DFT (r2SCAN) gives orthorhombic Ni$_{5}$Hf$_{4}$Tm (Cmmm, No. 65) a volume of 16 Å³/atom. r²SCAN+rVV10 gives RbCuPdSe5 (P21/m) a volume of 25 Å³/atom. DFT (r2SCAN) gives cubic HfLu$_{3}$N$_{4}$ (Pm$\bar{3}$m, No. 221) a volume of 13 Å³/atom. DFT (r2SCAN) predicts that melilite-type MgBa$_{2}$Ge$_{2}$O$_{7}$ has a volume of 16 Å³/atom.